{"compound": "amorphous In-Ga-Zn-O (In:Ga:Zn = 2:2:1)", "system": "O atom (bonded to 3 In and 1 Zn at 1.91 to 2.25 Å), defect-free, melt-quenched sample 1", "method": "HSE06 on r2SCAN geometries", "remark": "such values missed their lab check; a learned potential made the glass", "¹⁷O NMR quadrupolar coupling parameter C_Q [MHz]": -2.97}
{"compound": "Pb-doped Si (Fd-3m, 3.12 at.% substitutional Pb, 1.5×10²¹ cm⁻³)", "system": "regularly spaced neutral dopants, constrained to the pristine r2SCAN cell, no SO coupling", "method": "LAK on r2SCAN geometries", "remark": "the same calculation in HSE06 missed its lab check; other states lie between the host-like edges", "calculated doping-induced band gap change between the host-like band edges [eV]": -0.150}
{"compound": "dimolybdenum nitride (Mo2N)", "space_group": "I41/amd, No. 141", "system": "copper diffusion via vacancies, substitutional on the Mo site, paired with a Mo vacancy, chemical potentials limited by the elemental phases or spontaneous vacancy formation, competing compounds neglected", "method": "PBEsol on r2SCAN geometries", "remark": "the same calculation in r2SCAN missed its lab check; the host's order may not be its lowest; the perfect host can distort, which makes this less sure; may not be converged with the cell's size; diffusion in real samples may be far faster", "diffusion activation energy at the equilibrium vacancy concentration under Mo-rich conditions [eV]": 3.24, "diffusion activation energy at the equilibrium vacancy concentration under N-rich conditions [eV]": 2.95}
{"compound": "reaction Rh(EtCp)(CO)* → Rh(EtCp)* + CO* on Rh(111)", "method": "r2SCAN+rVV10//rev-vdW-DF2", "remark": "the same calculation in rev-vdW-DF2 missed its lab check; the slab's lower magnetic state isn't used", "activation energy from the adsorbed reactant [eV]": 0.08}
{"compound": "polar o-phase (Pca21) Hf0.5Zr0.5O2 (111) film with 2 layers of metal ions and vacuum on both sides", "system": "polar axis along c, alternating Hf and Zr planes, 4 H2O adsorbed on each surface and 1 H⁺ transferred from the positive to the negative surface per 45 Å² cell", "method": "r2SCAN+rVV10", "remark": "not checked against measurements", "interplanar spacing of cation planes 1 and 2, indexed from the surface the polarization points toward [Å]": 2.944}
{"compound": "[In(C2H2O2S)(H2O)4]⁺ cation in water", "system": "distorted octahedral, singlet, ligand bound by 1 carboxyl O and 1 thiol S; ligand, in any protonation state: thioglycolate", "method": "B3LYP-D4/C-PCM with no outer waters", "O–H distance for the bond involving the most positive hydrogen atom [Å]": 0.973, "ZPE [kJ/mol]": 367.7, "coordination number of indium": 6}
{"compound": "vacuum-separated HfO2 (110) slab containing 5 cation planes and constructed from the tetragonal structure (space group P42/nmc)", "system": "Miller indices referred to a 3.6 × 3.6 × 5.2 Å cell, clean surface, symmetry-constrained", "method": "PBEsol on r2SCAN+rVV10 geometries", "remark": "not checked against measurements; keeps its phase only while its symmetry is held", "surface energy γ (mean of both faces) [J/m^2]": 2.01, "relative energy with the bulk monoclinic (P21/c) phase set to zero [meV per cation]": 786.0, "absolute vacuum-level difference between the two surfaces [eV]": 0.00}
{"compound": "polar o-Hf0.5Zr0.5O2 with 6.25% of the cations replaced by Ge", "system": "in-plane cell vectors of the polar phase's (001) plane scaled by -1% biaxial strain, own orientation of lowest energy, one special quasi-random Hf15Zr15Ge2O64 cell", "method": "r2SCAN+rVV10", "remark": "not checked against measurements", "shortest edge length of the pseudo-cubic unit cell [Å]": 4.968, "intermediate pseudo-cubic cell parameter [Å]": 5.081, "largest pseudocubic lattice parameter [Å]": 5.225}
{"compound": "adatom on Ni(111)", "system": "added Ni atom (originally bonded to 3 Ni) carrying 2 PF3, 1.30 nm² surface cell", "method": "r2SCAN+rVV10", "remark": "a state may be metastable", "Bader net atomic charge (NAC) of Ni [e]": -0.01, "total ligand charge from Bader analysis [e]": -0.12, "outward atomic displacement of Ni [Å]": 0.09, "smallest bond length linking the nickel atom to the surface [Å]": 2.30, "number of remaining Ni–surface bonds": 3}
{"compound": "gas-phase ligand exchange Pt(MeCp)(CH3)3 + AlH3 → PtH(MeCp)(CH3)2 + AlH2(CH3)", "method": "transition-state theory with Eckart tunneling on ωB97M-V//ωB97X-D3(BJ)", "remark": "not checked against measurements", "log10 of the per-collision reaction probability at 100 °C in the high-pressure limit": -10.7, "log10 of the per-collision reaction probability at 200 °C in the high-pressure limit": -9.6, "log10 of the per-collision reaction probability at 300 °C in the high-pressure limit": -8.8, "log10 of the per-collision reaction probability at 400 °C in the high-pressure limit": -8.3}
{"compound": "reaction RuO* → Ru* + O* on Ru/Si-terminated CsCl-type RuSi(110)", "method": "harmonic transition-state theory on optB88-vdW//rev-vdW-DF2", "remark": "the same calculation in rev-vdW-DF2 missed its lab check on barriers", "log10 of the forward rate coefficient in s⁻¹ at 200 °C": 6.2, "log10 of the forward rate coefficient in s⁻¹ at 300 °C": 7.3, "log10 of the forward rate coefficient in s⁻¹ at 400 °C": 8.0, "log10(k_rev/s⁻¹) at 300 °C, per site at unit coverages": 5.3}
{"compound": "non-crystalline InGaZnO4 formed by cooling at 3 kelvin per picosecond", "system": "O atom (of a hydroxyl; neighbours Ga at 1.90 Å (which has 4 O), Ga at 2.03 Å (5 O); H at 0.978 Å; 0.98 Å from the defect) at interstitial H (charge +1; as a hydroxyl; nearest metals Ga at 2.3 Å, Ga at 2.4 Å, In at 2.6 Å, Ga at 3.0 Å and Ga at 3.0 Å)", "method": "LAK ΔSCF on r2SCAN geometries", "remark": "a learned potential made the glass; without the cell's charged background, about 0.2 eV higher per unit of positive charge", "EB(O 1s) − ⟨EB(O 1s, defect-free film)⟩ [eV]": 1.47}
{"compound": "hydroxylated α-Al2O3(0001), with 15.3 bridging OH per nm²", "system": "band of the bend of OH bonded to two Al and Hf (mixed with the symmetric Hf-O stretch of O bonded to two Al and Hf; the 2nd highest in wavenumber of 3 such; 2 modes per cell) at the reacting site after the step O-H* + O-HfCl3* → (O)2HfCl2* + HCl (earlier: HfCl4 binds at O-H and loses Cl as HCl), 1.4 nm² cell", "method": "r2SCAN+rVV10", "remark": "such values missed their lab check in r2SCAN+rVV10; the product may have lower forms", "intensity-weighted centroid of the harmonic frequencies [cm-1]": 878}
{"compound": "substitutional hydrogen on an oxygen site, H_O, in amorphous indium gallium zinc oxide (In:Ga:Zn = 1:4:1)", "system": "mean over 6 sites with 1×In + 2×Ga around each", "method": "HSE06", "remark": "a learned potential made the glass; not checked against measurements", "reaction energy per H for filling the vacancy from H2 gas (negative = favorable), charge state 0 when empty and +1 when filled, Fermi level at the CBM [eV]": -0.16, "reaction energy per H for filling the vacancy from H2 gas (negative = favorable), charge state +2 when empty and +1 when filled, Fermi level at the CBM [eV]": -0.61}
{"compound": "clean (0001) face of hexagonal-phase La2O3", "system": "reaction La(HCOO)2* + HCOOH(g) → La(HCOO)3* + H* (on O) at a top La atom (originally bonded to 6 O), 1.20 nm² surface cell", "method": "r2SCAN+rVV10", "remark": "not checked against measurements", "energy of reaction for ligand uptake [eV]": -2.18}
{"compound": "YNi12B6", "space_group": "R-3m, No. 166", "system": "crystal structure from r2SCAN", "method": "HSE06", "resistivity–mean free path product for transport along a, constant-λ approximation [×10⁻¹⁶ Ω m²]": 15.1, "product of bulk resistivity and electron mean free path for current along c, with constant mean free path [×10⁻¹⁶ Ω m²]": 13.0, "ratio λ/⟨σ⟩ of mean free path to direction-averaged conductivity (constant λ) [×10⁻¹⁶ Ω m²]": 14.3}
{"compound": "excess Zn atom in non-crystalline Al2O3", "system": "+1 charge state, Fermi level at the middle of the gap, averaged over supercells using the most stable site in each", "method": "DD-PBE0 on r2SCAN geometries", "remark": "not checked against measurements; a learned potential made the glass", "solution energy relative to a free Zn atom [eV]": -0.06}
{"compound": "the reaction Si2H6* → 2 SiH3* on Si-terminated C54-TiSi2(111) precovered with 4.4 CH3CH(CH3)O per nm²", "system": "1.36 nm² cell", "method": "optB88-vdW//rev-vdW-DF2", "remark": "the same calculation in rev-vdW-DF2 missed its lab check on clean surfaces' barriers; the surface itself rearranges; an adsorbed state may be short-lived; the layer has a lower arrangement that the search missed; counts from the reactant's rearranged layer; the top may be too high, as its layer is in a higher form than the reactant's; the search may have missed a lower arrangement of the layer; only an estimate, as no saddle converged", "reverse reaction barrier with respect to separately adsorbed products [eV]": 0.69}
{"compound": "a-SiO2 in the dried state (surface concentration of free OH: 1.4/nm²) with Si sites that are strained and exposed", "system": "reaction O-H* + SiHCl3 → O-SiHCl2* + HCl, 1.45 nm² supercell", "method": "HSE06-D3(BJ)//r2SCAN+rVV10", "remark": "not checked against measurements; one patch of a glass that a learned potential made; the slab has a lower form", "energy of the adsorbed products relative to the separated reactants [eV]": -0.88, "reaction energy to the fully separated products, referenced to the separated reactants [eV]": -0.61, "desorption energy E_des of the gas-phase product [eV]": 0.27}
{"compound": "amorphous Si3N4 with 4.3 NH2 and 4.3 NH per nm²", "system": "reaction NH2* + FC6H4NH2 → C6H5FN* + NH3, 1.16 nm² cell", "method": "HSE06-D3(BJ)//r2SCAN+rVV10", "remark": "not checked against measurements; its edge-sharing tetrahedra may be unusually reactive; one patch of a glass that a learned potential made; the slab has a lower form", "energy of the adsorbed products relative to the separated reactants [eV]": -0.86, "reaction energy to the fully separated products, referenced to the separated reactants [eV]": -0.34, "desorption energy E_des of the gas-phase product [eV]": 0.52}
{"compound": "B20 cobalt monosilicide", "space_group": "P213, No. 198", "method": "r2SCAN + spin-orbit coupling", "remark": "not checked against measurements", "ballistic conductance per unit area across the (001) plane [×10¹⁵ S/m²]": 0.0645, "ballistic conductance per unit area across the (110) plane [×10¹⁵ S/m²]": 0.0651, "ballistic conductance per unit area across the (111) plane [×10¹⁵ S/m²]": 0.0665, "orientation-averaged ballistic conductance per unit area [×10¹⁵ S/m²]": 0.0652}
{"compound": "Nb", "space_group": "Im-3m", "system": "Al migration by the vacancy mechanism, path: the lowest for long-range travel, on Nb's site, paired with a vacancy of Nb", "method": "PBEsol", "remark": "this method makes the host too soft in shear; a rival form or path lies close; an unconfirmed saddle; this method missed its lab check", "strain derivative of the migration barrier for biaxial strain in the (110) plane (tensile positive), minimum over orientations [meV/%]": -51, "highest slope of migration energy vs. tensile biaxial strain in the (110) plane among hop orientations [meV/%]": 34, "dE_m/dε (uniaxial stress ∥ [100], tensile ε > 0) [meV/%]": -5}
{"compound": "first intermediate in the aqueous cleavage of the Si-N bond of Si(NH2)3-NHSiH3 (a cluster model of silicon nitride) by HF with HCl", "system": "3 further explicit waters, etchant at 1 mol/L, its parts already together, associative path; at this point: adduct", "method": "ωB97M-V/SMD//B3LYP-D4", "Si-N Wiberg bond order (bond to the leaving group)": 0.80, "IAO partial charge of the central Si [e]": 1.79, "partial charge on the leaving nitrogen from intrinsic atomic orbital analysis [e]": -1.18, "WBI of the newly formed Si–F bond": 0.49}
{"compound": "the third transition state in the aqueous oxidation of the Ge-Si bond of Ge(SiH3)(OH)2-SiH3 (a cluster model of SiGe) by H2O2", "system": "2 further explicit waters, etchant at 1 mol/L, multistep oxidation; at this point: Ge-O forms, Ge-Si breaks, O-O breaks and 3 H transfers", "method": "B3LYP-D4/C-PCM", "germanium–silicon separation along the bond to the leaving group [Å]": 2.777, "abs(ν_imag) [cm-1]": 291, "Ge···O distance for the bond being formed [Å]": 2.558, "angle between the incoming and leaving groups at the reaction center [deg]": 37}
{"compound": "an SnS-type monolayer of GeSe", "system": "at +2% biaxial strain, relaxed from a polar start", "method": "LDA", "remark": "not checked against measurements", "valence band maximum with respect to the top-surface vacuum level [eV]": -4.756, "conduction-band minimum (CBM) measured from the upper-surface vacuum level [eV]": -3.744}
{"compound": "fluorinated wurtzite ZnO (10-10) surface with an F coverage of 11.9 nm⁻²", "system": "ligand transfer F* + CCl4 → Cl* + CFCl3, which hands Cl to a top Zn atom (originally bonded to 4 F and 1 O), 1.34 nm² surface cell", "method": "r2SCAN+rVV10", "remark": "this method missed its lab check on barriers; a higher saddle may lie on the way; the surface is metastable, as it has a lower form", "reaction barrier with respect to the adsorbed reactant [eV]": 0.44, "saddle-point energy relative to the separated reactants [eV]": -0.08, "activation energy of the reverse reaction, measured from an intermediate [eV]": 0.66}
{"compound": "an O vacancy in amorphous In2O3", "system": "mean over sites", "method": "r2SCAN + transition-state theory", "remark": "a learned potential made the glass; not checked against measurements", "log10(rate/s⁻¹) at T = 100 °C, vacancy migration by the lowest-barrier single hop, charge +2": 4.7, "log10(rate/s⁻¹) at T = 250 °C, vacancy migration by the lowest-barrier single hop, charge +2": 7.0, "log10(rate/s⁻¹) at T = 400 °C, vacancy migration by the lowest-barrier single hop, charge +2": 8.2}
{"compound": "isolated neutral Mo–Bi atom pair", "system": "zero of energy at infinitely separated atoms, lowest electronic state obtained", "method": "scalar-relativistic MP2", "remark": "not checked against measurements; lacks spin-orbit coupling, which matters here", "interaction potential at an internuclear distance of 1.2 Å [eV]": 133.0, "interaction potential at an internuclear distance of 1.3 Å [eV]": 89.52, "interaction potential at an internuclear distance of 1.4 Å [eV]": 60.44, "interaction potential at an internuclear distance of 1.5 Å [eV]": 41.00, "interaction potential at an internuclear distance of 1.6 Å [eV]": 27.11, "interaction potential at an internuclear distance of 1.8 Å [eV]": 11.14}
{"compound": "Pt5ZnAs", "space_group": "P4/mmm, No. 123", "system": "crystal structure from r2SCAN", "method": "r2SCAN + Boltzmann transport with a constant mean free path", "remark": "this method missed its lab check", "apparent carrier concentration from the magnitude of the mean Hall coefficient at 295 K [×10²² cm⁻³]": 1.31, "Hall mobility at 295 K normalized to a 1 nm mean free path [cm² V⁻¹ s⁻¹]": 3.21}
{"compound": "Ti(HI)(NH)I* formation from Ti(NH2)I2* on N/Ti-terminated TiN(100)", "method": "rev-vdW-DF2", "remark": "this method puts whole depositions too far uphill", "reaction energy E_rxn, non-interacting separate adsorbates [eV]": 2.19}
{"compound": "gaseous Ru(CO)4(SMe2)", "system": "name: tetracarbonyl(dimethyl sulfide)ruthenium", "method": "ωB97M-V//ωB97X-D3(BJ)", "ruthenium 4d content of the orbital vacated by vertical electron removal [%]": 49, "carbon 2p content of the orbital vacated by vertical electron removal [%]": 21, "oxygen 2p content of the orbital vacated by vertical electron removal [%]": 15, "carbon 2s content of the orbital vacated by vertical electron removal [%]": 10, "weight of the vertical-ionisation hole orbital outside the span of the occupied free-atom shells [%]": 5, "root-mean-square (RMS) radius of the orbital from which the electron is removed in vertical ionization [Å]": 1.8}
{"compound": "h-boron nitride", "system": "iridium-on-boron substitution", "method": "HSE06", "zero-phonon line for hole capture in charge state -1 [eV]": 3.80, "lattice reorganization energy λ (h⁺ capture, initial q = -1) [eV]": 0.68, "mean phonon energy ħω for hole capture at q = -1 [meV]": 97, "lower bound on the Huang–Rhys factor S for hole capture in charge state -1": 7.1, "classical barrier height Eb for nonradiative h⁺ capture at q = -1 [eV]": 3.55, "peak emission energy Eem for hole capture at charge -1 (if radiative) [eV]": 3.11}